DFT results

Formula  Space group  System  Theory  Remark  Result
zinc-blende aluminium phosphide  -  Znᵢ, 1×10²⁰ cm⁻³ of defects in the +2 charge state, neglecting phonon-carrier scattering  r2SCAN + T-matrix and Boltzmann transport  this method missed its lab check on dopants that give free carriers; the defect's scattering is probably a little low  lattice thermal conductivity reduction at room temperature 59 %; defect-induced thermal resistivity at room temperature 13 m K/kW
hexagonal gallium(III) nitride  -  Znᵢ, neutral defects, 1 × 10²⁰ cm⁻³, directionally averaged  r2SCAN + T-matrix and Boltzmann transport  this method missed its lab check  lattice thermal conductivity reduction at room temperature 58 %; defect-induced thermal resistivity at room temperature 5.9 m K/kW
C  Fd-3m  Re on C's site, charge +1, 2 unpaired electrons, no free-carrier scattering, 1e20 defects/cm³  PBEsol (partly with r2SCAN force constants) + T-matrix and Boltzmann transport  the same calculation in r2SCAN missed its lab check on dopants that give free carriers; leaves out scattering by the defect's spin or reorientation; from a small supercell, whose images affect the defect strongly  lattice thermal conductivity reduction at room temperature 83 %; defect-induced thermal resistivity at room temperature 2.1 m K/kW
rock-salt magnesia  -  Cu_Mg, 1 × 10²⁰ cm⁻³ neutral defects, each with 1 unpaired spin  HSE06 (partly with r2SCAN force constants) + T-matrix and Boltzmann transport  the same calculation in r2SCAN missed its lab check; leaves out scattering by the defect's spin or reorientation; from a small supercell, whose images affect the defect strongly  lattice thermal conductivity reduction at room temperature 24 %; defect-induced thermal resistivity at room temperature 5.6 m K/kW
indium gallium zinc oxide  R3m  Ce_In, orientationally averaged, ordered configuration, 1×10²⁰ cm⁻³ defects in the +1 charge state, without scattering by free carriers  HSE06 (partly with r2SCAN force constants) + T-matrix and Boltzmann transport  the same calculation in r2SCAN missed its lab check on dopants that give free carriers; the defect's scattering is probably a little low; the real, disordered material conducts heat much less well; probably a little high, from the phonon mesh  lattice thermal conductivity reduction at room temperature 8.1 %; defect-induced thermal resistivity at room temperature 3.6 m K/kW
β-silicon nitride  -  Al_Si, neutral spin-1/2 defects at 1×10²⁰ cm⁻³, direction-averaged  HSE06 (partly with r2SCAN force constants) + T-matrix and Boltzmann transport  the same calculation in r2SCAN missed its lab check; leaves out scattering by the defect's spin or reorientation; this method makes the pure crystal's conductivity far too high; a defect's relative effect may be much too large  lattice thermal conductivity reduction at room temperature 40 %
tetragonal rutile stannic oxide  -  Liᵢ, q = +1, defect density 1×10²⁰ cm⁻³, without phonon-carrier scattering, orientational average  PBEsol (partly with r2SCAN force constants) + T-matrix and Boltzmann transport  the same calculation in r2SCAN missed its lab check on dopants that give free carriers; the defect's scattering is probably a little low  lattice thermal conductivity reduction at room temperature 14 %; defect-induced thermal resistivity at room temperature 4.4 m K/kW